Calculated properties

| Crystal | Space group | System | Functional | Remark | Result |
|---|---|---|---|---|---|
| ruthenium monosilicide | Pm-3m | Fe incorporated on the Ru sublattice | RPBE on r2SCAN geometries | not checked against measurements | solution energy (against bulk Fe and bulk Ru) 0.70 eV |
| a-In–Ga–Zn–O with cation ratio In:Ga:Zn = 2:1:1 | - | O atom (bonded to 2 In and 2 Zn; 3.39 Å from the defect) at an O vacancy with one H 3.1 Å away (charge -1; as H on metal; the missing O was bonded to 1 Ga and 2 Zn; the metals nearest to the vacant site are Zn at 1.6 Å, Ga at 1.6 Å, Zn at 2.2 Å, Zn at 2.6 Å and In at 3.3 Å) | r²SCAN | such values missed their lab check; a learned potential made the glass; the structure isn't a minimum in HSE06; it may ionize in a larger cell; metals trap two of the electrons, and in HSE06 such forms are almost never as stable as charge +1 | quadrupole coupling C_Q of ¹⁷O 2.09 MHz; field-gradient asymmetry η 0.54 |
| the reaction CH3OH* → CH3* + OH* on Si-terminated HfSi(210) (axes b < c < a) | - | - | rev-vdW-DF2 | not checked against measurements | reaction energy (each species adsorbed separately) -0.79 eV |
| aluminum arsenide | F-43m | As PKA, primary knock-on atom with 4 bonds to Al, given 29.7 eV of kinetic energy along [-0.2 -1 -0.57], 29° from head-on with a bonded neighbor, aimed 1.2 Å wide of the Al atom 2.1 Å ahead, one 144-atom simulation at 0 K | r2SCAN molecular dynamics | - | kinetic energy of the struck atom (at 6.49 fs) 27.50 eV; kinetic energy of the struck atom (at 7.82 fs) 26.39 eV; kinetic energy of the struck atom (at 12.03 fs) 21.83 eV; kinetic energy of the struck atom (at 18.39 fs) 16.55 eV; kinetic energy of the struck atom (at 27.73 fs) 13.91 eV; kinetic energy of the struck atom (at 40.52 fs) 9.71 eV |
| AlH(CH3)2* ⟶ AlH(CH3)* + CH3* on Al/Ni-terminated NiAl(110) with an Cl areal density of 7.5 atoms per nm² | - | A = 0.94 nm² | harmonic transition-state theory on rev-vdW-DF2 | this method missed its lab check on clean surfaces' barriers | log10 of the backward rate constant in s⁻¹ (300 °C, per site at unit coverages) 5.1; log10 of the reaction probability per collision from the gas (300 °C, if the layer doesn't block it) 0.0 |
| alpha-Al2O3 | R-3c | N on O's site next to interstitial Cu, charge +2, spin 1, about C1 symmetry, nucleus: Cu with 5 O at 1.93 to 2.01 Å, 1 N at 1.94 Å and 2 Al at 2.26 to 2.28 Å, part of the defect and with the most spin | PBEsol on HSE06 geometries | transition-metal guests' couplings missed their lab check; much of the isotropic part may be the PAW potential's error; the orbital term is left out, and may be large | isotropic ⁶³Cu hyperfine coupling a -123 MHz |
| TiO2 (anatase, clean (101) surface) | - | reaction Ti(OiPr)4 → Ti(OiPr)3* + OiPr* (dissociative adsorption), surface supercell of 1.16 nm² | ωB97M-V//r2SCAN+rVV10 | r2SCAN+rVV10 missed its lab check on barriers; a higher saddle may lie on the way; crowded by its periodic images; the saddle covers only a later part of the step | activation barrier (from the adsorbed state) 0.06 eV; transition-state energy (relative to the separated reactants) -2.66 eV; overall barrier (largest rise from any state to a later one) 0.06 eV |
| aluminum nitride | - | C incorporated on the N sublattice neighboring C incorporated on the N sublattice, ground-state structure at each charge state q | HSE | the spin is unsure; not checked against measurements | transition level above the valence band top at a hydrostatic volume change of -1.5% (+2/0) 1.364 eV; transition level above the valence band top at a hydrostatic volume change of +1.5% (+2/0) 1.488 eV; transition level above the valence band top at -2% biaxial strain in the (001) plane (+2/0) 1.615 eV; transition level above the valence band top at +2% biaxial strain in the (001) plane (+2/0) 1.297 eV; transition level above the valence band top at -1% strain under uniaxial stress along [100] in the most favourable orientation (+2/0) 1.473 eV; transition level above the valence band top at +1% strain under uniaxial stress along [100] in the most favourable orientation (+2/0) 1.399 eV |
| complex formation in water (C4H6O5 + [Ge(OH)6]²⁻ → [Ge(C4H3O5)(OH)3]²⁻ + 3 H2O) | - | ligand, in any protonation state: L-malate | ωB97M-V/SMD//B3LYP-D4 with 12 explicit outer waters plus a DLPNO-CCSD(T) correction found without them | not checked against measurements, and ωB97M-V/SMD's mean absolute error on binding constants is 2.5 log units | log10 of the equilibrium constant at 25 °C 19.1 |
| the aqueous cleavage of the B-O bond of [BF3-OSiH3]⁻ (a cluster model of borosilicate glass) by water | - | 3 further explicit waters, in pure water, direct path with no adduct | r2SCAN-D4/SMD//B3LYP-D4 | this method missed its lab check | Gibbs energy of the reactant complex relative to the separated reactants (25 °C) 9.2 kJ/mol; Gibbs energy of the transition state relative to the separated reactants (B-O forms and B-O breaks, 25 °C) 147.1 kJ/mol; Gibbs energy of the product complex relative to the separated reactants (25 °C) 19.3 kJ/mol |
| alpha-calcium fluoride | - | La incorporated on the Ca sublattice, total magnetic moment 0 μB for q = +1 and 1 μB for q = 0 | HISS | such values missed their lab check | relaxation energy (charge +1, from the geometry of charge 0) 1.67 eV; Huang Rhys factor (charge +1, from the geometry of charge 0) 41; effective phonon energy (charge +1, along the +1/0 configuration coordinate) 36 meV; effective phonon energy (charge 0, along the +1/0 configuration coordinate) 36 meV; emission width at 0 K (hole capture at charge 0) 0.64 eV |
| gas-phase formation of CH3SiH(CH3)PH2 and CH4 from SiH(CH3)3 and PH3 by protonolysis | - | - | PW6B95-D3(BJ)//ωB97X-D3(BJ) | - | reaction enthalpy at 298 K -25.2 kJ/mol |
| GaAl7N8 | Cm | Sr on Al's site, an ordered alloy, on the 2a site with 4 N neighbours at a mean 1.90 Å | HSE | a lower state may be missing; a further charge may be stable; not checked against measurements | lowest stable charge -1 e |
| hexagonal lanthanum oxide | P-3m1 | N incorporated on the O sublattice neighboring Y incorporated on the La sublattice, charge -1, on the O site with 6 La at 2.73 Å, atom: O with 1 Y at 2.35 Å and 3 La at 2.35 Å, 2.3 Å from the defect | PBEsol ΔSCF on r2SCAN geometries | such values missed their lab check | core-level O 1s binding-energy shift (relative to the same site in the perfect crystal) -0.10 eV; core-level O 1s binding-energy shift (relative to the mean over O's sites in the perfect crystal) 0.02 eV |
| quartz-type germanium dioxide | - | N incorporated on the O sublattice neighboring Y incorporated on the Ge sublattice, ground-state structure at each charge state q | DD-r2SCAN | the supercell may bias an open shell's anisotropy; not checked against measurements | slope of the formation energy with tensile biaxial strain in the (001) plane (charge 0) -98 meV/%; slope of the formation energy with tensile strain under uniaxial stress along [100] (charge 0, minimum over orientations) -72 meV/%; slope of the formation energy with tensile strain under uniaxial stress along [100] (charge 0, maximum over orientations) 35 meV/% |
| reaction HCOOH* → HCO* + OH* on Rh(111) precovered with 1.9 (MeCp) per nm² | - | A = 1.57 nm² | RPBE//rev-vdW-DF2 | the reactant is unbound in this method, so this means little | activation barrier from the adsorbed reactant 0.57 eV |
| freestanding ZrO2 membrane with (110) faces and 4 cation layers, derived from the polar oIII polymorph (Pca2_1) | - | polar axis ∥ c, adsorbate-free | PBEsol on r2SCAN+rVV10 geometries | not checked against measurements; it may have no barrier to the lower form; only metastable | surface energy (mean of both faces) 1.45 J/m²; energy relative to the bulk monoclinic (P21/c) phase 893.2 meV per cation; magnitude of the difference between its faces' vacuum levels 0.00 eV |
| GaN (P63mc) with Sb on 2.78% of the N sites (1.2×10²¹ cm⁻³) | - | periodic array of neutral dopants, at the undoped r2SCAN lattice, no spin-orbit coupling | TASK on r2SCAN geometries | not checked against measurements | computed mean energy of the lowest impurity band in the gap (above the valence band edge) 0.74 eV; computed bottom of the lowest impurity band in the gap (above the valence band edge) 0.43 eV; computed top of the lowest impurity band in the gap (above the valence band edge) 1.36 eV; filling of the lowest impurity band in the gap 100 %; share on Sb of the lowest impurity band in the gap 38 %; share on Sb's neighbors of the lowest impurity band in the gap 18 % |
| the aqueous equilibrium [Zr(OH)4(H2O)2] + C4H7NO4 ⇌ [Zr(C4H5NO4)(OH)2(H2O)2] + 2 H2O | - | ligand, in any protonation state: L-aspartate | PBE0-D3(BJ)/SMD//B3LYP-D4 with no outer waters | not checked against measurements, and ωB97M-V/SMD's mean absolute error on binding constants is 9.3 log units | log10 of the equilibrium constant at 25 °C 7.7 |
| amorphous Ga-Zn-O with Ga:Zn = 5:1 | - | Zn atom (bonded to 4 O at 1.89 to 2.02 Å), no defects, quench #5 | HSE06 on r2SCAN geometries | such values missed their lab check; a learned potential made the glass | quadrupole coupling C_Q of ⁶⁷Zn 18.4 MHz |
| amorphous HfO2 film on amorphous In2O3 | - | O atom (bonded to 1 H at 0.97 Å and 3 In at 2.11 to 2.35 Å; bonded to the added H; 2.3 Å into the amorphous In2O3 from the interface) at an O vacancy with added NH (charge +5; spin moment 1 μB; 1.3 Å into the amorphous In2O3 from the interface) in a stack | PBEsol ΔSCF on HSE06 geometries | atoms' shifts narrowly missed their lab check; one small model of the interface; includes a wider rearrangement of the stack; atoms move off their sites; the passivant doesn't stay bonded at the defect | initial-state part of the O 1s shift (relative to the mean line inside the amorphous In2O3 without the defect) 1.37 eV; final-state (screening) part of the O 1s shift (relative to the mean line inside the amorphous In2O3 without the defect) 0.83 eV |
| ZrSiO4 | I41/amd | interstitial H, charge 0, spin 1/2, about C1 symmetry, nucleus: Zr with 8 O at 2.16 to 2.34 Å and 1 H at 2.53 Å, with the most spin | HSE | this charge is never the stable one | net spin on the atom (in its Voronoi cell) 0.721 electrons; net s spin on the atom (in its PAW sphere) 0.064 electrons; net p spin on the atom (in its PAW sphere) -0.003 electrons; net d spin on the atom (in its PAW sphere) 0.575 electrons; net f spin on the atom (in its PAW sphere) 0.001 electrons |
| zirconium nitride | Fm-3m | freestanding 0.45-nm-diameter nanowire oriented along the [100] direction, 6 atoms per unit cell, composition Zr3N3 | r²SCAN | - | share of the bulk's bonds lost in the ideal cut (bonds of up to 2.75 Å) 44 %; share of undercoordinated atoms in the ideal cut 100 % |
| bare θ-TaN(0001), ending in Ta | - | C atom (in CH3O; bonded to 3 H and O) of reacted MeOH (split into CH3O (on Ta) and H (on Ta)), θ = 1.12 nm⁻² | r2SCAN ΔSCF on r2SCAN+rVV10 geometries | not checked against measurements; the surface is metastable, as it has a lower form; other products may be lower | core-level C 1s binding-energy shift (relative to C bonded to 3 H and O in gaseous MeOH, after adding the adsorbate-free surface's work function) -0.90 eV; initial-state part of the C 1s shift (relative to C bonded to 3 H and O in gaseous MeOH, after adding the adsorbate-free surface's work function) 1.87 eV; final-state (screening) part of the C 1s shift (relative to C bonded to 3 H and O in gaseous MeOH, after adding the adsorbate-free surface's work function) -2.77 eV |
| t-phase Hf0.5Zr0.5O2 (space group P42/nmc) with 3.12 cation% Y and 3.12 cation% P | - | stress-free, Hf15Zr15YPO64 SQS supercell, one configuration | r2SCAN+rVV10 | - | volume per cation site 33.36 Å³ |
| H_Si in TaSi2(10-12) (Si-terminated, top-plane site) | - | vacancy formation included, H at the side of the vacancy | rev-vdW-DF2 | - | height of H above the clean surface's top atoms 0.15 Å; displacement of H from the lattice site 1.60 Å; distance from H to the nearest Ta 1.95 Å; Bader charge of H -0.51 e; largest displacement of a host atom 0.09 Å |
| amorphous In-Ga-Zn oxide (In:Ga:Zn = 10:1:1) | - | O atom (bonded to 4 In; to 3 In without the defect; 3.80 Å from the defect) at an O vacancy with one H 2.1 Å away (charge -1; as H on metal; the missing O was bonded to 3 In and 1 Zn; the metals nearest to the vacant site are In at 1.6 Å, In at 1.8 Å, Zn at 2.4 Å, In at 2.8 Å and In at 3.5 Å) | LAK on r2SCAN geometries | such values missed their lab check; a learned potential made the glass; it may ionize in a larger cell; metals trap two of the electrons, and in HSE06 such forms are almost never as stable as charge +1 | quadrupole coupling C_Q of ¹⁷O 2.49 MHz |
| α-cristobalite SiO2(101) with 4.9 NH2 per nm² | - | etch step (*O)3Si(NH2) + HF(g) + NH3(g) → (*O)3SiF + NH3(g) + NH3(g) (HF replacing NH2, with NH3 as the proton's relay), 1.63 nm² cell | r2SCAN+rVV10 | the surface is metastable, as it has a lower form | length of the new Si-F bond in the product 1.58 Å |
| t-HfO2:Gd (P42/nmc) with 12.5% Gd on the cation sublattice and 3.12% charge-compensating V_O on the O sublattice | - | in-plane lattice fixed to the polar phase's (111) plane at -2% biaxial strain, most stable orientation of this phase, one Hf28Gd4O62 special quasirandom structure | r2SCAN+rVV10 | this method missed its lab check; the tetragonal cell is distorted, and is tetragonal only on average | energy relative to the polar Pca21 film -26.7 meV per formula unit |
| oxygen-transfer redox reaction RuCl4(g) + N2O(g) → RuOCl4(g) + N2(g) | - | - | ωB97X-D3(BJ) | - | N-O distance (reacting bond in the second reactant) 1.18 Å; N-O Mayer bond order (reacting bond in the second reactant) 1.74; Hirshfeld charge on the N at the reaction site in the second reactant 0.22 e |
| vacant O site near the amorphous SiO2/monolayer MoS2 interface | - | within a-SiO2, 6.5 Å beyond interface 2, first shell of 2 Si | TASK | one site in one model; a nearby site is lower; a lower state of another sort isn't counted; includes a wider rearrangement of the stack; not converged with the cell's size; the same calculation in HSE06 missed its lab check | effective correlation energy U (charge +1) -2.17 eV |
| gallium nitride | - | Sc incorporated on the Ga sublattice neighboring interstitial N, q = 0, S = 1/2, approximately C1 symmetry | r2SCAN on HSE06 geometries | - | net spin on all the Ga atoms 0.07 electrons; net spin on all the N atoms 0.94 electrons; net spin on all the Sc atoms -0.01 electrons |